Ti2NbC(100) slab (space group C2/m), 9.9-Å-thick slab / HISS / work function φ: 3.97 eV
Sc3SiC (space group Pm-3m), Sn at the Si position, 1/7 substitution / DFT-HSE06 / N(E) within ~0.4 eV of EF: 0.378 states/eV per atom
YPtPdIn (space group P-3m1), neutral Y-on-In antisite (next to 6 Pd), 32-atom cell / HISS / N(E) within ~0.4 eV of EF: 0.425 states/eV per atom
TiMoN(110) slab (space group I4_1md), 4.4-Å-thick slab / r²SCAN+rVV10 / work function φ: 3.71 eV
Ag2CuAl2 (space group Imm2) / PET-OMat-S (machine-learned potential) (remark: doubtful: it relaxed to a cell whose proportions differ from the given one's by over 8%; without LO-TO splitting) / highest optical phonon frequency at Γ: 308 cm-1
KP2BiS6 (space group P2_1), neutral P monovacancy (site 2 of 2), 40-atom supercell, referenced to the pure elements / PET-OMat-S (machine-learned potential) / energy of formation: 2.11 eV
Sc5RuAu4 (space group P4/mmm), Lu substituting for Sc (site 1 of 3), 20% Lu / DFT-PBEsol / N(E) within ~0.4 eV of EF: 0.662 states/eV per atom
FeNi5(110) slab (space group P4/mmm), 6.9-Å-thick slab / DFT-r2SCAN / work function φ: 4.78 eV
La2Sc3 (space group R-3m), (11-20) surface, 5.1 Å film / DFT-PBEsol / N(E) within ~0.2 eV of EF: 1.830 states/eV per atom
Ir3Cu (space group P4/mmm), neutral antisite Ir on the Cu sublattice, in the copper-rich limit, using a cell of 32 atoms / DFT-PBEsol / energy of formation: 0.23 eV
Rb2Sc2Bi2Se (space group I4/mmm) / DFT-r2SCAN / N(E) within ~0.4 eV of EF: 0.249 states/eV per atom
Y3Co(001) slab (space group Pnma), 9.3-Å-thick slab / BEEF-vdW (remark: doubtful: it includes the strain energy of another functional's geometry) / surface energy per unit area: 1.19 J m-2